non-crystalline GeSiOx (Ge:Si = 58:42) | r2SCAN (remark: a learned potential made the glass) | static dielectric constant: 4.783
non-crystalline Hf-Zr-Sr-O-N (cation ratio Hf:Zr:Sr = 37:33:30, N/(N+O) = 0.41) | r2SCAN (remark: a learned potential made the glass) | static dielectric constant: 19.945
non-crystalline Al-Hf-O-N (cation ratio Al:Hf = 75:25, N/(N+O) = 0.12) | r2SCAN (remark: a learned potential made the glass) | static dielectric constant: 11.019
non-crystalline aluminum yttrium scandium oxide (Y/(Al+Y+Sc) = 0.12, Sc/(Al+Y+Sc) = 0.08) | r2SCAN (remark: a learned potential made the glass) | static dielectric constant: 10.956
non-crystalline Si–Te–Se (8 at.% Si, 14 at.% Te and 78 at.% Se) | r2SCAN (remark: a learned potential made the glass) | static dielectric constant: 11.239
non-crystalline Ge–As–Te–S (21 at.% Ge, 28 at.% As, 21 at.% Te and 30 at.% S) | r2SCAN (remark: a learned potential made the glass) | static dielectric constant: 12.629
non-crystalline Si0.6Al0.4Ox | r2SCAN (remark: a learned potential made the glass) | static dielectric constant: 4.720
non-crystalline Si-Al-B-O-N (cation ratio Si:Al:B = 73:20:7, N/(N+O) = 0.65) | r2SCAN (remark: a learned potential made the glass) | static dielectric constant: 7.868
non-crystalline La0.38Hf0.26Si0.19Al0.17Ox | r2SCAN (remark: a learned potential made the glass) | static dielectric constant: 15.543
non-crystalline Al-Ba-Si-O-N (cation ratio Al:Ba:Si = 61:34:5, N/(N+O) = 0.49) | r2SCAN (remark: a learned potential made the glass) | static dielectric constant: 12.584
amorphous Si63Al37 oxynitride with 19% N | r2SCAN (remark: a learned potential made the glass) | static dielectric constant: 6.103
non-crystalline Hf-Zr-O (cation ratio Hf:Zr = 59:41) | r2SCAN (remark: a learned potential made the glass) | static dielectric constant: 20.470